Task: estimate the optB88-vdW//r2SCAN+rVV10 result for the reaction C12H28NSi* + H2 → SiMe2(nOct)(NMe2) + H* at a full inhibitor layer of (dimethylamino)dimethyl(octyl)silane (bound by SiMe2(nOct)(NMe2) → SiC12H28N* + ½ H2; 1.3 per nm²) on bare Cu(111) surface (1.48 nm² periodic slab model) (remark: r2SCAN+rVV10 missed its lab check on layers' densities and losses; crowded by its periodic images).
Answer: apparent barrier (transition state vs. separated reactants) 0.69 eV and largest local barrier along the path, from an on-path minimum 0.82 eV

Task: estimate the rev-vdW-DF2//r2SCAN+rVV10 result for the reaction Mo(PhEt)2 → C16H19Mo* + H* (by C-H scission, on the surface's metal atoms; Mo(PhEt)2 = bis(ethylbenzene)molybdenum) at a full inhibitor layer of butanal (bound by butanal → C4H7O* + ½ H2; 5.6 per nm²), less one molecule per cell, on clean (100)-oriented TiN surface (1.78 nm² periodic slab model) (remark: not checked against measurements; from a constrained structure, not a true saddle).
Answer: apparent barrier (transition state vs. separated reactants) 1.85 eV

Task: estimate the HSE06-D3(BJ)//r2SCAN+rVV10 result for the reaction Ru(EtCp)2 → Ru(EtCp)* + EtCp* (Ru(EtCp)2 = bis(ethylcyclopentadienyl)ruthenium) at a full inhibitor layer of aniline (bound by aniline + OH* → C6H6N* + H2O; 4.9 per nm²) on hydroxylated (0001) surface of wurtzite ZnO with 5.6 bridging OH groups per nm² (1.44 nm² periodic slab model) (remark: not checked against measurements; from a constrained structure, not a true saddle; the polar slab has an unscreened field).
Answer: apparent barrier (transition state vs. separated reactants) 9.36 eV, energy barrier with respect to the adsorbed state 10.17 eV and shift of the transition-state energy by the inhibitor, inhibited less uninhibited surface, each at its best site 8.83 eV

Task: estimate the optB88-vdW//r2SCAN+rVV10 result for the reaction N-H* + CCTBA → N-Co2(CO)6(C6H10·H)* (with further changes of bonds; CCTBA = dicobalt hexacarbonyl tert-butylacetylene) on a-Si3N4 slab terminated by NH2 (4.3 nm⁻²) and NH (4.3 nm⁻²) (1.16 nm² periodic slab model) (remark: r2SCAN+rVV10 missed its lab check on barriers; a higher saddle may lie on the way; a lower path may exist; its edge-sharing tetrahedra may be unusually reactive; one patch of a glass that a learned potential made; the slab has a lower form).
Answer: apparent barrier (transition state vs. separated reactants) 1.11 eV

Q: What does ωB97M-V//r2SCAN+rVV10 give for the reaction O-[C6H15Si]* + HfCl4 → O-HfCl3* + [C6H15Si]Cl at a full inhibitor layer of butyl(dimethylamino)dimethylsilane (bound by SiMe2(nBu)(NMe2) + H* → SiC6H15* + C2H7N; 2.5 per nm²) on a-HfO2 slab with 6.7 surface OH per nm² (1.19 nm² periodic slab model) (remark: not checked against measurements; one patch of a glass that a learned potential made)?
A: The apparent barrier (transition state vs. separated reactants) is 1.28 eV, the energy barrier with respect to the adsorbed state is 1.84 eV, the reaction energy with the products still adsorbed, referenced to the separated reactants is -0.52 eV and the reaction energy including product desorption, relative to the separated reactants is -0.15 eV.

Task: estimate the optB88-vdW//r2SCAN+rVV10 result for the reaction [C3H5O]* + Hf(NMe2)4 → NMe2* + [C3H5O]Hf(NMe2)3* (Hf(NMe2)4 = tetrakis(dimethylamido)hafnium) at a full inhibitor layer of acetone (bound by acetone → C3H5O* + ½ H2; 4.7 per nm²), less one molecule per cell, on bare W(110) surface (1.48 nm² periodic slab model) (remark: not checked against measurements; an unconfirmed saddle).
Answer: apparent barrier (transition state vs. separated reactants) 0.67 eV and energy barrier with respect to the adsorbed state 1.77 eV

Task: estimate the optB88-vdW//r2SCAN+rVV10 result for the reaction [C5H14NSi]* + Hf(NMe2)4 → NMe2* + [C5H14NSi]Hf(NMe2)3* (Hf(NMe2)4 = tetrakis(dimethylamido)hafnium) at a full inhibitor layer of (dimethylamino)trimethylsilane (bound by SiMe3(NMe2) → SiC5H14N* + ½ H2; 2.2 per nm²) on bare Ru(10-10) surface (0.92 nm² periodic slab model) (remark: not checked against measurements; a structure isn't fully relaxed; from a constrained structure, not a true saddle; its electronic state is in doubt; r2SCAN+rVV10's magnetism here may be an artefact).
Answer: apparent barrier (transition state vs. separated reactants) 2.07 eV

Q: What does rev-vdW-DF2//r2SCAN+rVV10 give for the reaction C6H11* + H2O → C6H12O + H* at a full inhibitor layer of 3-hexyne (bound by hexyne + H* → C6H11*; 2.8 per nm²) on Co native oxide surface model: wurtzite CoO(0001), 5.7 OH/nm², all bridging (1.40 nm² periodic slab model) (remark: r2SCAN+rVV10 missed its lab check on layers' densities and losses; a higher saddle may lie on the way; a lower path may exist; this method nearly closes the oxide's gap)?
A: The apparent barrier (transition state vs. separated reactants) is 1.21 eV.

Q: What does ωB97M-V//r2SCAN+rVV10 give for the reaction Ru(dmpd)* + H2 → RuH* + Hdmpd on hydroxylated monoclinic ZrO2(-111), with 4.5 bridging OH per nm², carrying the product of O-H* + Ru(dmpd)2 → O-Ru(dmpd)* + Hdmpd (1.33 nm² periodic slab model) (remark: not checked against measurements; the precursor's own reaction is doubtful)?
A: The apparent barrier (transition state vs. separated reactants) is 0.52 eV, the reaction energy with the products still adsorbed, referenced to the separated reactants is 0.14 eV and the ΔE_rxn (separated reactants → separated products, surface annealed) is 2.98 eV.

Q: What does optB88-vdW//r2SCAN+rVV10 give for the reaction Hf(NMe2)4 → C8H23HfN4* + H* (by C-H scission, on the surface's metal atoms; Hf(NMe2)4 = tetrakis(dimethylamido)hafnium) at a full inhibitor layer of aniline (bound by aniline → C6H6N* + ½ H2; 3.9 per nm²), less one molecule per cell, on uncovered cubic TaN(100) in a distorted form (1.54 nm² periodic slab model) (remark: not checked against measurements; from a constrained structure, not a true saddle; its electronic state is in doubt; the ideal slab's distortion is peculiar to this cell)?
A: The apparent barrier (transition state vs. separated reactants) is 0.02 eV, the energy barrier with respect to the adsorbed state is 1.27 eV and the shift of the transition-state energy by the inhibitor, inhibited less uninhibited surface, each at its best site is 2.97 eV.

Q: What does rev-vdW-DF2//r2SCAN+rVV10 give for the reaction Co(CO)3(NO) → Co(CO)2(NO)* + CO at a full inhibitor layer of (dimethylamino)trimethylsilane (bound by SiMe3(NMe2) + H* → SiC3H9* + C2H7N; 2.8 per nm²), less one molecule per cell, on amorphous SiO2 with 4.1 OH per nm² (1.45 nm² cell) (remark: not checked against measurements; from a constrained structure, not a true saddle; one patch of a glass that a learned potential made; the slab has a lower form)?
A: The apparent barrier (transition state vs. separated reactants) is 1.11 eV, the energy barrier with respect to the adsorbed state is 1.56 eV and the shift of the transition-state energy by the inhibitor, inhibited less uninhibited surface, each at its best site is 0.19 eV.

Q: What does rev-vdW-DF2//r2SCAN+rVV10 give for the reaction [C4H7O]* + Ru(tmm)(CO)3 → [C4H7O]Ru(tmm)(CO)2* + CO (Ru(tmm)(CO)3 = tricarbonyl(trimethylenemethane)ruthenium) at a full inhibitor layer of butanal (bound by butanal → C4H7O* + ½ H2; 5.4 per nm²) on bare Pt(111) (1.67 nm² cell) (remark: not checked against measurements; from a constrained structure, not a true saddle; the reference layer relaxed to a lower form)?
A: The apparent barrier (transition state vs. separated reactants) is 4.24 eV and the energy barrier with respect to the adsorbed state is 4.58 eV.

Task: estimate the r2SCAN+rVV10 result for the reaction CoCp2 → Co(C5H5)* + C5H5* (CoCp2 = bis(cyclopentadienyl)cobalt) at a full inhibitor layer of butanethiol (bound by BuSH → C4H9S* + ½ H2; 6.1 per nm²) on bare Co(0001) surface (1.47 nm² periodic slab model) (remark: not checked against measurements; a surface atom is drawn up, over an unknown barrier; from a constrained structure, not a true saddle).
Answer: apparent barrier (transition state vs. separated reactants) 3.94 eV, energy barrier with respect to the adsorbed state 4.29 eV and shift of the transition-state energy by the inhibitor, inhibited less uninhibited surface, each at its best site 5.13 eV

Q: What does optB88-vdW//r2SCAN+rVV10 give for the reaction Ru(EtCp)* + H2 → RuH* + EtCpH on amorphous WO3 with 4.1 OH per nm² (a model of tungsten's native oxide), carrying the product of O-H* + Ru(EtCp)(NC4H4) → O-Ru(EtCp)* + pyrrole (1.46 nm² periodic slab model) (remark: not checked against measurements; a lower path may exist; one patch of a glass that a learned potential made; the reference surface relaxed to a lower form)?
A: The apparent barrier (transition state vs. separated reactants) is 0.95 eV.

Q: What does optB88-vdW//r2SCAN+rVV10 give for the reaction Ru(EtCp)2 → C14H17Ru* + H* (by C-H scission; Ru(EtCp)2 = bis(ethylcyclopentadienyl)ruthenium) at a full inhibitor layer of acetylacetone (enol) (bound by Hacac + OH* → C5H7O2* + H2O; 2.5 per nm²), less one molecule per cell, on disordered RuO2 layer on Ru(0001), with 3.8 OH per nm² (a model of ruthenium's native oxide) (1.57 nm² cell) (remark: not checked against measurements; its electronic state is in doubt; one patch of a glass that a learned potential made)?
A: The apparent barrier (transition state vs. separated reactants) is 0.71 eV, the energy barrier with respect to the adsorbed state is 2.25 eV, the shift of the transition-state energy by the inhibitor, inhibited less uninhibited surface, each at its best site is 1.23 eV and the reaction energy with the products still adsorbed, referenced to the separated reactants is -0.53 eV.

Task: estimate the r2SCAN+rVV10 result for the reaction O-[C3H9Si]* + InMe3 → O-InMe2* + [C3H9Si]Me (InMe3 = trimethylindium) at a full inhibitor layer of (dimethylamino)trimethylsilane (bound by SiMe3(NMe2) + H* → SiC3H9* + C2H7N; 2.7 per nm²) on a-Al2O3 slab with 7.2 surface OH per nm² (1.11 nm² periodic slab model) (remark: not checked against measurements; one patch of a glass that a learned potential made; the slab has a lower form).
Answer: apparent barrier (transition state vs. separated reactants) 1.08 eV, energy barrier with respect to the adsorbed state 1.78 eV, reaction energy with the products still adsorbed, referenced to the separated reactants -0.18 eV and reaction energy including product desorption, relative to the separated reactants 0.36 eV